DFT results

| Compound | Space group | Theory | Remark | Result |
|---|---|---|---|---|
| normal spinel nickel aluminate | - | r2SCAN meta-GGA | - | largest local moment 1.61 μ_B; spontaneous magnetization 0.00 T; E(lowest non-FM order) − E(FM) -9 meV per magnetic atom |
| alpha-vanadyl sulfate | #85 | r2SCAN+U | the magnetic order is undecided | largest local moment 0.73 μ_B; spontaneous magnetization 0.15 T; E(lowest non-FM order) − E(FM) 0.0 meV per magnetic atom |
| Y₃N₂ | #166 | r2SCAN+rVV10 | the magnetic order is undecided | largest local moment 0.10 μ_B; spontaneous magnetization 0.02 T; E(lowest non-FM order) − E(FM) 2 meV per magnetic atom |
| V₂Mn₂₃O₅₀ | #12 | r2SCAN+U+rVV10 | - | largest local moment 2.71 μ_B; spontaneous magnetization 1.05 T; E(lowest non-FM order) − E(FM) 1 meV per magnetic atom |
| TcIn₂₂Sc₈MgS₄₈ | #1 | r2SCAN meta-GGA | the magnetic order is undecided | largest local moment 1.93 μ_B; spontaneous magnetization 0.02 T; E(lowest non-FM order) − E(FM) 0.0 meV per magnetic atom |
| GdLiSiO₄ | #62 | r2SCAN meta-GGA | the magnetic order is undecided | largest local moment 6.85 μ_B; spontaneous magnetization 0.00 T; E(lowest non-FM order) − E(FM) 0.0 meV per magnetic atom |
| Ru₂CoW | #63 | r2SCAN meta-GGA | - | largest local moment 0.84 μ_B; spontaneous magnetization 0.00 T; modulus of the electron spin polarization P(EF) 0.00 %; E(lowest non-FM order) − E(FM) -7 meV per magnetic atom |
| Lu2VN2S2 | I41/acd | r2SCAN meta-GGA | the magnetic order is undecided | largest local moment 0.80 μ_B; spontaneous magnetization 0.11 T; modulus of the electron spin polarization P(EF) 99 %; E(lowest non-FM order) − E(FM) 0.0 meV per magnetic atom |
| CoNi₃La₈O₁₆ | #51 | r2SCAN+U | - | largest local moment 2.47 μ_B; spontaneous magnetization 0.00 T; E(lowest non-FM order) − E(FM) -111 meV per magnetic atom |
| MnAs₂O₆ | #162 | r2SCAN meta-GGA | - | largest local moment 4.30 μ_B; spontaneous magnetization 0.00 T; E(lowest non-FM order) − E(FM) -8 meV per magnetic atom |
| Ba5Y8Mn4O21 | I4/m | r2SCAN+U | - | largest local moment 3.97 μ_B; spontaneous magnetization 0.00 T; E(lowest non-FM order) − E(FM) -5 meV per magnetic atom |
| Bi₄Sn₃Ti₉Cs | #187 | r2SCAN+rVV10 | - | largest local moment 0.70 μ_B; spontaneous magnetization 0.01 T; modulus of the electron spin polarization P(EF) 38 %; E(lowest non-FM order) − E(FM) -11 meV per magnetic atom |
| Bi₇RuO₃₂N₈ | #8 | r2SCAN+rVV10 | - | largest local moment 1.67 μ_B; spontaneous magnetization 0.00 T; E(lowest non-FM order) − E(FM) -2 meV per magnetic atom |
| AlMnTi | #74 | r2SCAN meta-GGA | - | largest local moment 3.09 μ_B; spontaneous magnetization 0.42 T; modulus of the electron spin polarization P(EF) 29 % |
| TcWTi₈La₈Sb₆O₄₈ | #149 | r2SCAN meta-GGA | the magnetic order is undecided | largest local moment 1.69 μ_B; spontaneous magnetization 0.04 T; E(lowest non-FM order) − E(FM) 0.0 meV per magnetic atom |
| ZnCo₂Pa | #225 | r2SCAN meta-GGA | - | largest local moment 1.06 μ_B; spontaneous magnetization 0.23 T; modulus of the electron spin polarization P(EF) 30 %; E(lowest non-FM order) − E(FM) 55 meV per magnetic atom |